Compound & Case & Functional & Remark & Shortest bond from adsorbate O to surface Ta [Å] & Largest change in O-H bond length on adsorption [Å] & Largest change in S-O bond length on adsorption [Å] & Largest change in S-C bond length on adsorption [Å] \\
\hline
MeSO3H adsorbed on bare θ-TaN(0001), ending in Ta & not dissociated, surface concentration 1.12E14 cm-2 & r²SCAN+rVV10 & the surface is metastable, as it has a lower form; at best metastable, as a reacted form is lower in r2SCAN+rVV10 & 2.11 & 0.121 & -0.074 & -0.011 \\